Relaxed structures from a DFT study of Mo(NH2)I4 adsorbed on Mo/N-terminated β-Mo2N(001)

They can include metastable forms and reference structures, such as a clean host or a free molecule. Learned potentials proposed many of the starting structures, and made any amorphous part.

A slab (H2I4Mo73N37), relaxed in rev-vdW-DF2 with the first 72 atoms held:
116
Lattice="12.0037 0 0 -3.0009 9.0027 0 0 0 27.5" pbc="T T F"
Mo 1.511 1.5 6
Mo 7.512 1.5 6
Mo -1.49 4.501 6
Mo 4.511 4.501 6
Mo 1.51 7.502 6
Mo 7.512 7.502 6
N 0.01 0 6.094
N 6.012 0 6.094
N 3.011 3.001 6.094
N 9.013 3.001 6.094
N 0.01 6.002 6.094
N 6.012 6.002 6.094
Mo 4.511 1.5 6.189
Mo 10.513 1.5 6.189
Mo 1.511 4.501 6.189
Mo 7.512 4.501 6.189
Mo -1.49 7.502 6.189
Mo 4.511 7.502 6.189
Mo 3.011 0 7.997
Mo 9.013 0 7.997
Mo 0.01 3.001 7.997
Mo 6.012 3.001 7.997
Mo 3.011 6.002 7.997
Mo 9.013 6.002 7.997
N 1.511 1.5 8.091
N 7.512 1.5 8.091
N -1.49 4.501 8.091
N 4.511 4.501 8.091
N 1.51 7.502 8.091
N 7.512 7.502 8.091
Mo 0.01 0 8.185
Mo 6.012 0 8.185
Mo 3.011 3.001 8.185
Mo 9.013 3.001 8.185
Mo 0.01 6.002 8.185
Mo 6.012 6.002 8.185
Mo 4.511 1.5 9.993
Mo 10.513 1.5 9.993
Mo 1.511 4.501 9.993
Mo 7.512 4.501 9.993
Mo -1.49 7.502 9.993
Mo 4.511 7.502 9.993
N 3.011 0 10.088
N 9.013 0 10.088
N 0.01 3.001 10.088
N 6.012 3.001 10.088
N 3.011 6.002 10.088
N 9.013 6.002 10.088
Mo 1.511 1.5 10.182
Mo 7.512 1.5 10.182
Mo -1.49 4.501 10.182
Mo 4.511 4.501 10.182
Mo 1.51 7.502 10.182
Mo 7.512 7.502 10.182
Mo 0.01 0 11.99
Mo 6.012 0 11.99
Mo 3.011 3.001 11.99
Mo 9.013 3.001 11.99
Mo 0.01 6.002 11.99
Mo 6.012 6.002 11.99
N 4.511 1.5 12.084
N 10.513 1.5 12.084
N 1.511 4.501 12.084
N 7.512 4.501 12.084
N -1.49 7.502 12.084
N 4.511 7.502 12.084
Mo 3.011 0 12.178
Mo 9.013 0 12.178
Mo 0.01 3.001 12.178
Mo 6.012 3.001 12.178
Mo 3.011 6.002 12.178
Mo 9.013 6.002 12.178
N 3.005 3.003 14.02
Mo 4.566 4.447 14.026
N -0.002 6 14.024
N 6.017 5.992 14.032
N 11.997 0.011 14.064
N 9.011 2.995 14.078
Mo 1.524 7.471 14.087
N 3.008 8.989 14.076
Mo 4.529 1.537 14.249
Mo 7.508 1.476 14.2
Mo 1.477 1.557 14.159
Mo -1.449 4.498 14.193
Mo 4.527 7.545 14.246
Mo 7.479 7.512 14.162
Mo 10.524 1.527 14.271
Mo 1.473 4.514 14.26
Mo 7.483 4.482 14.269
Mo -1.505 7.49 14.263
Mo 3.012 0.086 15.929
Mo 0.018 3.04 16.028
Mo 6.014 3.015 15.99
Mo 3.035 5.969 15.983
Mo 9.002 5.999 15.962
Mo -2.975 8.987 16.047
Mo 5.966 8.958 16.041
Mo 6.023 0.083 16.125
Mo 2.937 3.031 16.064
Mo 8.993 3.032 16.067
N 4.553 4.479 16.146
Mo -0.087 5.995 16.137
Mo 5.999 6.1 16.073
N 1.42 7.579 16.176
N 1.463 1.516 16.285
N 7.568 7.51 16.301
N 7.555 1.553 16.351
N 10.463 4.487 16.359
Mo 2.043 6.874 18.085
N -0.066 6.494 18.225
I 4.447 0.743 18.416
I 4.966 7.43 18.368
I 2.027 4.024 18.52
H -0.619 7.318 18.481
H -0.322 5.748 18.882
I 2.226 6.852 20.878
